Relaxed structures from a DFT study of the reaction O-H* + SnEt4 → O-SnEt3* + C2H6 (first ligand exchange) on hydroxylated rutile SnO2(110), with 4.7 terminal OH and 4.7 bridging OH per nm²

They can include metastable forms and reference structures, such as a clean host or a free molecule. Learned potentials proposed many of the starting structures, and made any amorphous part.

A molecule (C8H20Sn), relaxed in r2SCAN+rVV10:
29
C8H20Sn
Sn -0.008 0.135 0.347
C 0.818 3.089 0.693
C -0.333 2.156 1.062
H 1.764 2.751 1.124
H 0.96 3.142 -0.389
H 0.648 4.11 1.047
H -1.275 2.515 0.64
H -0.471 2.117 2.145
C -0.735 0.996 -2.524
C 0.38 0.26 -1.784
H -1.7 0.499 -2.397
H -0.853 2.018 -2.156
H -0.543 1.059 -3.599
H 1.34 0.763 -1.925
H 0.501 -0.755 -2.172
C 1.777 -2.266 1.171
C 1.688 -0.754 1.368
H 2.641 -2.695 1.686
H 1.866 -2.53 0.115
H 0.888 -2.772 1.555
H 1.606 -0.507 2.43
H 2.593 -0.262 1.002
C -1.831 -2.274 -0.363
C -1.767 -1.109 0.624
H -0.969 -2.937 -0.262
H -1.844 -1.924 -1.397
H -2.727 -2.883 -0.216
H -2.647 -0.469 0.523
H -1.766 -1.473 1.655

A slab (C8H44O108Sn49), relaxed in r2SCAN+rVV10 with the first 90 atoms held:
209
Lattice="11.7086 0 0 4.0184 10.9974 0 0 0 35" pbc="T T F"
H 0.828 0.143 6.003
H 3.453 1.976 6.006
H 6.062 3.806 6
H 8.692 5.643 6.003
H 11.317 7.475 6.007
H 13.927 9.304 6.001
O 2.922 1.295 6.444
O 5.537 3.125 6.444
O 8.164 4.962 6.444
O 10.786 6.794 6.445
O 13.402 8.622 6.445
O 4.319 10.459 6.444
H 6.565 1.755 6.693
H 9.187 3.588 6.692
H 11.807 5.422 6.694
H 2.718 7.256 6.695
H 5.341 9.089 6.694
H 7.963 10.921 6.693
O 7.095 1.01 7.107
O 9.716 2.843 7.107
O 12.337 4.676 7.109
O 3.249 6.51 7.108
O 5.871 8.343 7.108
O 8.492 10.176 7.108
O 9.669 0.12 8.24
O 12.29 1.953 8.241
O 3.202 3.786 8.242
O 5.824 5.619 8.24
O 8.445 7.452 8.241
O 11.066 9.284 8.242
Sn 2.659 1.777 8.392
Sn 5.279 3.61 8.392
Sn 7.901 5.443 8.391
Sn 10.522 7.275 8.392
Sn 13.143 9.109 8.392
Sn 4.056 10.942 8.392
Sn 8.5 1.793 8.464
Sn 11.122 3.626 8.466
Sn 2.034 5.459 8.466
Sn 4.655 7.292 8.465
Sn 7.277 9.125 8.466
Sn 9.898 10.958 8.466
O 4.719 1.633 8.638
O 7.339 3.466 8.635
O 9.961 5.299 8.638
O 12.582 7.132 8.639
O 3.494 8.965 8.635
O 6.116 10.798 8.637
O 7.262 0.776 9.745
O 9.883 2.609 9.745
O 12.504 4.442 9.746
O 3.417 6.274 9.745
O 6.038 8.107 9.745
O 8.659 9.94 9.746
O 11.658 0.071 10.449
O 2.571 1.904 10.45
O 5.192 3.738 10.449
O 7.813 5.571 10.449
O 10.434 7.403 10.45
O 13.055 9.236 10.45
Sn 1.314 0.911 11.747
O 5.114 1.058 11.712
Sn 3.936 2.744 11.747
O 7.735 2.891 11.712
Sn 6.556 4.577 11.747
O 10.356 4.724 11.713
Sn 9.178 6.41 11.747
O 12.977 6.557 11.713
Sn 11.799 8.243 11.747
O 3.89 8.39 11.713
Sn 14.42 10.076 11.748
O 6.511 10.223 11.714
Sn 7.173 0.905 11.802
Sn 9.794 2.737 11.802
Sn 12.415 4.57 11.802
Sn 3.328 6.403 11.802
Sn 5.949 8.236 11.802
Sn 8.57 10.069 11.802
O 9.226 0.759 11.857
O 11.847 2.592 11.857
O 2.76 4.425 11.857
O 5.381 6.258 11.858
O 8.002 8.091 11.858
O 10.623 9.924 11.857
O 2.657 1.782 13.054
O 5.278 3.615 13.054
O 7.899 5.448 13.054
O 10.52 7.281 13.055
O 13.141 9.114 13.055
O 4.054 10.947 13.054
O 7.123 0.977 13.848
O 9.742 2.809 13.848
O 12.364 4.642 13.847
O 3.277 6.475 13.847
O 5.899 8.309 13.848
O 8.52 10.141 13.848
O 9.642 0.165 15.045
O 12.262 1.997 15.044
O 3.175 3.831 15.044
O 5.796 5.664 15.042
O 8.417 7.497 15.044
O 11.04 9.33 15.045
Sn 11.694 0.02 15.102
Sn 2.607 1.853 15.1
Sn 5.228 3.686 15.1
Sn 7.849 5.519 15.099
Sn 10.471 7.352 15.099
Sn 13.092 9.185 15.101
Sn 5.845 0.014 15.155
O 4.666 1.699 15.191
Sn 8.465 1.846 15.156
O 7.287 3.532 15.19
Sn 11.086 3.679 15.154
O 9.908 5.365 15.19
Sn 13.708 5.512 15.154
O 12.53 7.198 15.188
Sn 4.621 7.345 15.152
O 3.442 9.03 15.192
Sn 7.242 9.178 15.156
O 6.063 10.863 15.19
O 12.453 4.514 16.449
O 7.21 0.851 16.454
O 9.832 2.683 16.453
O 3.366 6.351 16.451
O 5.984 8.182 16.452
O 8.608 10.017 16.453
O 11.605 0.145 17.161
O 2.518 1.978 17.156
O 5.141 3.813 17.157
O 7.76 5.646 17.154
O 10.383 7.48 17.153
O 13.007 9.311 17.159
O 5.064 1.121 18.268
O 7.684 2.953 18.265
O 10.306 4.785 18.262
O 12.923 6.619 18.252
O 3.842 8.452 18.283
O 6.459 10.285 18.257
Sn 1.281 0.96 18.438
Sn 3.902 2.792 18.435
Sn 6.525 4.627 18.436
Sn 9.146 6.461 18.431
Sn 11.765 8.293 18.435
Sn 14.387 10.125 18.443
Sn 7.123 0.977 18.513
Sn 9.744 2.809 18.512
Sn 12.364 4.642 18.504
Sn 3.275 6.474 18.505
Sn 5.902 8.308 18.509
Sn 8.519 10.142 18.511
O 9.2 0.801 18.665
O 11.822 2.635 18.666
O 2.732 4.464 18.655
O 5.353 6.301 18.666
O 7.978 8.132 18.653
O 10.597 9.967 18.664
O 2.687 1.742 19.794
O 5.307 3.578 19.792
O 7.937 5.41 19.785
O 10.548 7.245 19.791
O 13.17 9.071 19.798
O 4.083 10.912 19.801
H 3.218 0.996 20.209
H 5.837 2.838 20.215
H 8.467 4.663 20.199
H 11.079 6.498 20.204
H 13.696 8.32 20.207
H 4.613 10.172 20.222
O 12.11 5.147 20.449
O 6.867 1.466 20.461
O 9.478 3.294 20.459
O 2.977 6.918 20.454
O 5.683 8.818 20.455
O 8.247 10.618 20.459
H 2.395 6.248 20.846
H 6.351 0.784 20.913
H 8.941 2.618 20.897
H 11.614 4.461 20.917
H 7.689 9.945 20.877
H 5.248 8.115 20.959
H 5.464 5.795 21.359
H 3.268 4.232 21.567
H 1.921 3.405 22.334
H 7.397 4.411 22.266
H 6.574 6.774 22.309
H 3.417 8.805 22.263
C 5.853 5.953 22.368
C 2.811 4.008 22.535
H 13.402 5.848 22.829
H 5.853 3.834 22.883
C 6.535 4.687 22.883
H 3.517 3.373 23.077
H 5.727 9.443 23.119
C 2.483 5.275 23.325
C 3.695 8.673 23.312
Sn 4.197 6.582 23.627
H 4.546 10.669 23.562
C 4.824 9.622 23.71
H 6.901 4.81 23.905
H 14.502 8.88 23.896
H 2.094 5.02 24.314
H 5.098 9.503 24.761
C 4.821 6.418 25.701
H 5.776 6.938 25.814
H 5.013 5.363 25.916
H 3.587 8.044 26.468
H 2.818 6.467 26.563
C 3.776 6.984 26.66
H 4.085 6.895 27.705

A slab (C8H44O108Sn49), relaxed in r2SCAN+rVV10 with the first 90 atoms held:
209
Lattice="11.7086 0 0 4.0184 10.9974 0 0 0 35" pbc="T T F"
H 0.828 0.143 6.003
H 3.453 1.976 6.006
H 6.062 3.806 6
H 8.692 5.643 6.003
H 11.317 7.475 6.007
H 13.927 9.304 6.001
O 2.922 1.295 6.444
O 5.537 3.125 6.444
O 8.164 4.962 6.444
O 10.786 6.794 6.445
O 13.402 8.622 6.445
O 4.319 10.459 6.444
H 6.565 1.755 6.693
H 9.187 3.588 6.692
H 11.807 5.422 6.694
H 2.718 7.256 6.695
H 5.341 9.089 6.694
H 7.963 10.921 6.693
O 7.095 1.01 7.107
O 9.716 2.843 7.107
O 12.337 4.676 7.109
O 3.249 6.51 7.108
O 5.871 8.343 7.108
O 8.492 10.176 7.108
O 9.669 0.12 8.24
O 12.29 1.953 8.241
O 3.202 3.786 8.242
O 5.824 5.619 8.24
O 8.445 7.452 8.241
O 11.066 9.284 8.242
Sn 2.659 1.777 8.392
Sn 5.279 3.61 8.392
Sn 7.901 5.443 8.391
Sn 10.522 7.275 8.392
Sn 13.143 9.109 8.392
Sn 4.056 10.942 8.392
Sn 8.5 1.793 8.464
Sn 11.122 3.626 8.466
Sn 2.034 5.459 8.466
Sn 4.655 7.292 8.465
Sn 7.277 9.125 8.466
Sn 9.898 10.958 8.466
O 4.719 1.633 8.638
O 7.339 3.466 8.635
O 9.961 5.299 8.638
O 12.582 7.132 8.639
O 3.494 8.965 8.635
O 6.116 10.798 8.637
O 7.262 0.776 9.745
O 9.883 2.609 9.745
O 12.504 4.442 9.746
O 3.417 6.274 9.745
O 6.038 8.107 9.745
O 8.659 9.94 9.746
O 11.658 0.071 10.449
O 2.571 1.904 10.45
O 5.192 3.738 10.449
O 7.813 5.571 10.449
O 10.434 7.403 10.45
O 13.055 9.236 10.45
Sn 1.314 0.911 11.747
O 5.114 1.058 11.712
Sn 3.936 2.744 11.747
O 7.735 2.891 11.712
Sn 6.556 4.577 11.747
O 10.356 4.724 11.713
Sn 9.178 6.41 11.747
O 12.977 6.557 11.713
Sn 11.799 8.243 11.747
O 3.89 8.39 11.713
Sn 14.42 10.076 11.748
O 6.511 10.223 11.714
Sn 7.173 0.905 11.802
Sn 9.794 2.737 11.802
Sn 12.415 4.57 11.802
Sn 3.328 6.403 11.802
Sn 5.949 8.236 11.802
Sn 8.57 10.069 11.802
O 9.226 0.759 11.857
O 11.847 2.592 11.857
O 2.76 4.425 11.857
O 5.381 6.258 11.858
O 8.002 8.091 11.858
O 10.623 9.924 11.857
O 2.657 1.782 13.054
O 5.278 3.615 13.054
O 7.899 5.448 13.054
O 10.52 7.281 13.055
O 13.141 9.114 13.055
O 4.054 10.947 13.054
O 7.122 0.977 13.848
O 9.742 2.809 13.848
O 12.364 4.642 13.847
O 3.277 6.475 13.847
O 5.899 8.309 13.848
O 8.519 10.141 13.848
O 9.641 0.165 15.044
O 12.262 1.997 15.044
O 3.175 3.831 15.044
O 5.796 5.664 15.042
O 8.417 7.497 15.044
O 11.04 9.33 15.045
Sn 11.694 0.02 15.102
Sn 2.606 1.853 15.1
Sn 5.228 3.686 15.1
Sn 7.849 5.519 15.099
Sn 10.47 7.352 15.099
Sn 13.092 9.185 15.101
Sn 5.845 0.013 15.155
O 4.666 1.699 15.191
Sn 8.465 1.846 15.156
O 7.287 3.532 15.19
Sn 11.086 3.678 15.153
O 9.908 5.365 15.19
Sn 13.708 5.512 15.153
O 12.53 7.198 15.189
Sn 4.622 7.345 15.153
O 3.442 9.03 15.192
Sn 7.241 9.178 15.157
O 6.063 10.863 15.19
O 12.453 4.514 16.449
O 7.21 0.85 16.453
O 9.832 2.683 16.453
O 3.366 6.351 16.451
O 5.984 8.182 16.454
O 8.608 10.016 16.453
O 11.605 0.145 17.16
O 2.517 1.978 17.156
O 5.14 3.814 17.157
O 7.76 5.646 17.153
O 10.383 7.48 17.153
O 13.007 9.311 17.159
O 5.064 1.121 18.266
O 7.683 2.953 18.262
O 10.307 4.786 18.263
O 12.923 6.619 18.251
O 3.841 8.452 18.285
O 6.458 10.285 18.257
Sn 1.281 0.96 18.439
Sn 3.901 2.792 18.434
Sn 6.525 4.627 18.436
Sn 9.146 6.46 18.431
Sn 11.765 8.293 18.435
Sn 14.387 10.125 18.444
Sn 7.122 0.977 18.511
Sn 9.744 2.809 18.511
Sn 12.364 4.643 18.503
Sn 3.275 6.473 18.506
Sn 5.901 8.309 18.513
Sn 8.519 10.142 18.51
O 9.199 0.801 18.665
O 11.821 2.636 18.667
O 2.732 4.463 18.655
O 5.354 6.301 18.667
O 7.978 8.133 18.654
O 10.597 9.967 18.664
O 2.689 1.741 19.794
O 5.306 3.576 19.791
O 7.937 5.409 19.784
O 10.549 7.244 19.791
O 13.17 9.07 19.799
O 4.082 10.913 19.801
H 3.221 0.993 20.206
H 5.837 2.835 20.214
H 8.469 4.661 20.197
H 11.08 6.498 20.204
H 13.696 8.317 20.205
H 4.61 10.174 20.225
O 12.112 5.149 20.449
O 6.867 1.469 20.459
O 9.471 3.294 20.458
O 2.976 6.914 20.455
O 5.682 8.823 20.459
O 8.245 10.62 20.457
H 2.39 6.244 20.843
H 6.353 0.786 20.913
H 8.924 2.621 20.888
H 11.62 4.463 20.921
H 7.687 9.948 20.876
H 5.241 8.128 20.966
H 5.444 5.75 21.337
H 3.221 4.181 21.623
H 7.348 4.312 22.212
C 5.848 5.894 22.341
H 6.587 6.697 22.276
H 3.285 8.756 22.319
H 1.856 3.412 22.421
C 2.763 3.998 22.599
C 6.503 4.609 22.843
H 13.409 5.88 22.835
H 5.799 3.774 22.853
H 3.452 3.361 23.159
C 3.735 8.656 23.309
H 4.668 9.228 23.295
C 2.47 5.296 23.351
Sn 4.221 6.56 23.619
H 6.89 4.72 23.859
H 14.255 10.237 24.238
H 2.07 5.082 24.346
H 13.558 8.629 24.402
C 14.501 9.182 24.389
H 6.974 7.071 25.246
H 14.941 9.092 25.385
C 4.939 6.41 25.663
H 5.89 8.369 25.723
H 5.193 5.366 25.864
C 6.14 7.321 25.907
H 4.114 6.663 26.334
H 6.509 7.253 26.934

A slab (C8H44O108Sn49), relaxed in r2SCAN+rVV10 with the first 90 atoms held:
209
Lattice="11.7086 0 0 4.0184 10.9974 0 0 0 35" pbc="T T F"
H 0.828 0.143 6.003
H 3.453 1.976 6.006
H 6.062 3.806 6
H 8.692 5.643 6.003
H 11.317 7.475 6.007
H 13.927 9.304 6.001
O 2.922 1.295 6.444
O 5.537 3.125 6.444
O 8.164 4.962 6.444
O 10.786 6.794 6.445
O 13.402 8.622 6.445
O 4.319 10.459 6.444
H 6.565 1.755 6.693
H 9.187 3.588 6.692
H 11.807 5.422 6.694
H 2.718 7.256 6.695
H 5.341 9.089 6.694
H 7.963 10.921 6.693
O 7.095 1.01 7.107
O 9.716 2.843 7.107
O 12.337 4.676 7.109
O 3.249 6.51 7.108
O 5.871 8.343 7.108
O 8.492 10.176 7.108
O 9.669 0.12 8.24
O 12.29 1.953 8.241
O 3.202 3.786 8.242
O 5.824 5.619 8.24
O 8.445 7.452 8.241
O 11.066 9.284 8.242
Sn 2.659 1.777 8.392
Sn 5.279 3.61 8.392
Sn 7.901 5.443 8.391
Sn 10.522 7.275 8.392
Sn 13.143 9.109 8.392
Sn 4.056 10.942 8.392
Sn 8.5 1.793 8.464
Sn 11.122 3.626 8.466
Sn 2.034 5.459 8.466
Sn 4.655 7.292 8.465
Sn 7.277 9.125 8.466
Sn 9.898 10.958 8.466
O 4.719 1.633 8.638
O 7.339 3.466 8.635
O 9.961 5.299 8.638
O 12.582 7.132 8.639
O 3.494 8.965 8.635
O 6.116 10.798 8.637
O 7.262 0.776 9.745
O 9.883 2.609 9.745
O 12.504 4.442 9.746
O 3.417 6.274 9.745
O 6.038 8.107 9.745
O 8.659 9.94 9.746
O 11.658 0.071 10.449
O 2.571 1.904 10.45
O 5.192 3.738 10.449
O 7.813 5.571 10.449
O 10.434 7.403 10.45
O 13.055 9.236 10.45
Sn 1.314 0.911 11.747
O 5.114 1.058 11.712
Sn 3.936 2.744 11.747
O 7.735 2.891 11.712
Sn 6.556 4.577 11.747
O 10.356 4.724 11.713
Sn 9.178 6.41 11.747
O 12.977 6.557 11.713
Sn 11.799 8.243 11.747
O 3.89 8.39 11.713
Sn 14.42 10.076 11.748
O 6.511 10.223 11.714
Sn 7.173 0.905 11.802
Sn 9.794 2.737 11.802
Sn 12.415 4.57 11.802
Sn 3.328 6.403 11.802
Sn 5.949 8.236 11.802
Sn 8.57 10.069 11.802
O 9.226 0.759 11.857
O 11.847 2.592 11.857
O 2.76 4.425 11.857
O 5.381 6.258 11.858
O 8.002 8.091 11.858
O 10.623 9.924 11.857
O 2.657 1.782 13.054
O 5.278 3.615 13.054
O 7.899 5.448 13.054
O 10.52 7.281 13.055
O 13.141 9.114 13.055
O 4.054 10.947 13.054
O 7.123 0.977 13.848
O 9.743 2.809 13.848
O 12.365 4.642 13.848
O 3.277 6.475 13.848
O 5.899 8.309 13.848
O 8.52 10.141 13.848
O 9.641 0.165 15.044
O 12.262 1.998 15.044
O 3.175 3.831 15.044
O 5.796 5.664 15.042
O 8.417 7.497 15.044
O 11.039 9.33 15.044
Sn 11.694 0.02 15.101
Sn 2.606 1.853 15.1
Sn 5.228 3.686 15.1
Sn 7.849 5.519 15.099
Sn 10.471 7.352 15.099
Sn 13.092 9.185 15.101
Sn 5.845 0.014 15.155
O 4.666 1.7 15.191
Sn 8.465 1.846 15.156
O 7.287 3.532 15.19
Sn 11.086 3.679 15.154
O 9.908 5.365 15.19
Sn 13.708 5.513 15.155
O 12.53 7.198 15.189
Sn 4.62 7.345 15.153
O 3.442 9.031 15.192
Sn 7.242 9.178 15.155
O 6.062 10.864 15.19
O 7.21 0.852 16.454
O 9.832 2.682 16.453
O 12.453 4.515 16.45
O 3.365 6.351 16.453
O 5.984 8.182 16.452
O 8.608 10.017 16.452
O 11.604 0.145 17.16
O 2.517 1.98 17.155
O 5.14 3.814 17.157
O 7.758 5.646 17.153
O 10.385 7.48 17.152
O 13.007 9.312 17.159
O 5.063 1.121 18.266
O 7.683 2.954 18.266
O 10.304 4.786 18.259
O 12.925 6.62 18.258
O 3.84 8.452 18.282
O 6.459 10.285 18.258
Sn 1.281 0.959 18.437
Sn 3.901 2.793 18.434
Sn 6.524 4.628 18.436
Sn 9.146 6.461 18.43
Sn 11.764 8.294 18.435
Sn 14.387 10.125 18.443
Sn 7.122 0.978 18.512
Sn 9.744 2.81 18.511
Sn 12.363 4.643 18.505
Sn 3.275 6.475 18.511
Sn 5.902 8.307 18.508
Sn 8.519 10.142 18.509
O 9.2 0.802 18.666
O 11.821 2.635 18.667
O 2.731 4.465 18.662
O 5.353 6.3 18.668
O 7.979 8.134 18.65
O 10.597 9.968 18.663
O 2.689 1.737 19.79
O 5.305 3.579 19.792
O 7.935 5.414 19.787
O 10.547 7.245 19.79
O 13.169 9.072 19.798
O 4.084 10.909 19.8
H 3.22 0.992 20.205
H 5.836 2.839 20.215
H 8.468 4.667 20.197
H 11.079 6.496 20.2
H 13.695 8.321 20.207
H 4.612 10.169 20.221
O 12.093 5.148 20.447
O 6.864 1.466 20.461
O 9.479 3.299 20.458
O 2.992 6.93 20.463
O 5.681 8.803 20.455
O 8.251 10.619 20.458
H 6.344 0.784 20.909
H 8.937 2.627 20.897
H 11.583 4.466 20.907
H 2.438 6.25 20.876
H 5.213 8.11 20.941
H 7.702 9.942 20.882
H 3.244 4.069 21.574
H 5.248 5.823 21.555
H 1.787 3.252 22.114
H 7.279 4.408 22.124
H 14.894 8.811 22.347
C 2.674 3.787 22.464
C 5.685 5.839 22.557
H 6.354 6.703 22.606
H 5.808 3.67 22.747
C 6.454 4.547 22.83
H 13.363 5.679 22.78
H 4.806 9.187 22.924
H 3.287 3.069 23.018
C 3.757 9.128 23.224
C 2.32 5 23.321
H 15.146 10.145 23.47
H 6.885 4.537 23.834
Sn 4.071 6.098 23.994
H 1.773 4.694 24.217
C 3.565 8.173 24.398
H 14.234 8.179 24.737
H 4.171 8.488 25.252
H 4.878 4.144 25.706
C 4.696 5.209 25.874
H 5.658 5.649 26.155
H 2.7 4.969 26.718
C 3.663 5.416 26.979
H 3.483 6.477 27.168
H 3.98 4.968 27.925

A slab (C8H44O108Sn49), relaxed in r2SCAN+rVV10 with the first 90 atoms held:
209
Lattice="11.7086 0 0 4.0184 10.9974 0 0 0 35" pbc="T T F"
H 0.828 0.143 6.003
H 3.453 1.976 6.006
H 6.062 3.806 6
H 8.692 5.643 6.003
H 11.317 7.475 6.007
H 13.927 9.304 6.001
O 2.922 1.295 6.444
O 5.537 3.125 6.444
O 8.164 4.962 6.444
O 10.786 6.794 6.445
O 13.402 8.622 6.445
O 4.319 10.459 6.444
H 6.565 1.755 6.693
H 9.187 3.588 6.692
H 11.807 5.422 6.694
H 2.718 7.256 6.695
H 5.341 9.089 6.694
H 7.963 10.921 6.693
O 7.095 1.01 7.107
O 9.716 2.843 7.107
O 12.337 4.676 7.109
O 3.249 6.51 7.108
O 5.871 8.343 7.108
O 8.492 10.176 7.108
O 9.669 0.12 8.24
O 12.29 1.953 8.241
O 3.202 3.786 8.242
O 5.824 5.618 8.24
O 8.445 7.452 8.241
O 11.066 9.284 8.242
Sn 2.659 1.777 8.392
Sn 5.279 3.61 8.392
Sn 7.901 5.443 8.391
Sn 10.522 7.275 8.392
Sn 13.143 9.109 8.392
Sn 4.056 10.942 8.392
Sn 8.5 1.793 8.464
Sn 11.122 3.626 8.466
Sn 2.034 5.459 8.466
Sn 4.655 7.292 8.465
Sn 7.277 9.125 8.466
Sn 9.898 10.958 8.466
O 4.719 1.633 8.638
O 7.339 3.466 8.635
O 9.961 5.299 8.638
O 12.582 7.132 8.638
O 3.494 8.965 8.635
O 6.116 10.798 8.637
O 7.262 0.776 9.745
O 9.883 2.609 9.745
O 12.504 4.442 9.746
O 3.417 6.274 9.746
O 6.038 8.107 9.745
O 8.659 9.94 9.746
O 11.658 0.071 10.449
O 2.571 1.904 10.45
O 5.192 3.738 10.449
O 7.813 5.57 10.449
O 10.434 7.403 10.45
O 13.056 9.236 10.45
Sn 1.314 0.911 11.747
O 5.114 1.058 11.712
Sn 3.936 2.744 11.747
O 7.735 2.891 11.712
Sn 6.556 4.577 11.747
O 10.356 4.724 11.713
Sn 9.178 6.41 11.747
O 12.977 6.557 11.713
Sn 11.799 8.243 11.747
O 3.89 8.39 11.713
Sn 14.42 10.076 11.748
O 6.511 10.223 11.714
Sn 7.173 0.904 11.802
Sn 9.794 2.737 11.802
Sn 12.415 4.57 11.802
Sn 3.328 6.403 11.802
Sn 5.949 8.236 11.802
Sn 8.57 10.069 11.802
O 9.226 0.759 11.857
O 11.847 2.592 11.857
O 2.76 4.425 11.858
O 5.381 6.258 11.858
O 8.002 8.091 11.858
O 10.623 9.924 11.857
O 2.657 1.782 13.054
O 5.278 3.615 13.054
O 7.899 5.448 13.054
O 10.52 7.28 13.054
O 13.141 9.114 13.054
O 4.054 10.947 13.054
O 7.123 0.976 13.848
O 9.745 2.809 13.848
O 12.363 4.641 13.848
O 3.277 6.475 13.847
O 5.899 8.308 13.848
O 8.521 10.141 13.848
O 9.643 0.165 15.045
O 12.263 1.998 15.044
O 3.174 3.83 15.044
O 5.797 5.665 15.044
O 8.418 7.496 15.042
O 11.039 9.33 15.044
Sn 11.695 0.02 15.101
Sn 2.607 1.852 15.101
Sn 5.228 3.686 15.099
Sn 7.85 5.519 15.099
Sn 10.471 7.351 15.099
Sn 13.092 9.185 15.099
Sn 5.845 0.014 15.156
O 4.665 1.699 15.189
Sn 8.467 1.847 15.154
O 7.287 3.533 15.191
Sn 11.087 3.679 15.158
O 9.908 5.364 15.191
Sn 13.707 5.511 15.153
O 12.53 7.198 15.191
Sn 4.62 7.345 15.154
O 3.443 9.031 15.188
Sn 7.243 9.177 15.151
O 6.064 10.863 15.192
O 3.364 6.346 16.447
O 7.213 0.851 16.451
O 9.832 2.683 16.455
O 12.452 4.518 16.456
O 5.989 8.186 16.452
O 8.605 10.014 16.452
O 11.612 0.147 17.16
O 2.514 1.977 17.16
O 5.139 3.812 17.152
O 7.762 5.648 17.156
O 10.382 7.476 17.154
O 13.005 9.312 17.154
O 5.062 1.122 18.246
O 3.833 8.451 18.245
O 7.685 2.955 18.263
O 10.304 4.786 18.269
O 12.929 6.62 18.271
O 6.465 10.285 18.294
Sn 1.281 0.96 18.447
Sn 3.902 2.793 18.432
Sn 6.523 4.625 18.432
Sn 9.145 6.461 18.436
Sn 11.767 8.293 18.431
Sn 14.387 10.125 18.434
Sn 7.122 0.977 18.507
Sn 9.743 2.81 18.514
Sn 12.364 4.643 18.515
Sn 3.278 6.475 18.501
Sn 5.897 8.306 18.507
Sn 8.524 10.144 18.51
O 5.353 6.294 18.647
O 10.601 9.965 18.647
O 9.2 0.802 18.663
O 11.82 2.634 18.671
O 2.734 4.468 18.666
O 7.976 8.136 18.676
O 2.687 1.749 19.8
O 5.308 3.571 19.784
O 7.926 5.414 19.795
O 10.553 7.244 19.787
O 13.169 9.078 19.793
O 4.083 10.901 19.8
H 3.215 1.012 20.226
H 5.843 2.826 20.197
H 8.455 4.665 20.207
H 11.08 6.498 20.207
H 13.699 8.335 20.208
H 4.607 10.15 20.211
O 6.847 1.454 20.453
O 9.472 3.298 20.462
O 12.097 5.13 20.462
O 3.048 6.983 20.452
O 5.571 8.721 20.453
O 8.334 10.676 20.453
H 4.94 8.07 20.8
H 6.275 0.786 20.861
H 8.941 2.619 20.904
H 11.563 4.453 20.902
H 2.577 6.289 20.934
H 8.003 9.95 20.999
H 5.538 5.81 21.492
H 8.16 7.911 21.451
H 6.15 10.448 22.304
H 5.891 3.477 22.457
H 7.388 4.404 22.47
H 9.334 6.002 22.545
H 10.444 7.37 22.481
C 8.336 7.938 22.531
C 5.595 5.639 22.57
H 8.566 8.973 22.81
C 6.375 4.363 22.879
H 4.564 5.557 22.927
C 9.499 7.021 22.907
H 4.266 8.873 22.914
C 5.735 10.42 23.314
H 0.995 0.241 23.392
Sn 6.474 7.388 23.506
C 5.091 9.066 23.605
H 6.471 4.196 23.954
H 9.633 6.959 23.989
H 6.55 10.64 24.008
H 4.66 9.054 24.611
H 7.727 6.062 25.535
C 7.014 6.891 25.551
H 8.502 8.467 25.791
H 6.119 6.523 26.061
C 7.598 8.097 26.283
H 6.889 8.928 26.316
H 7.868 7.863 27.317
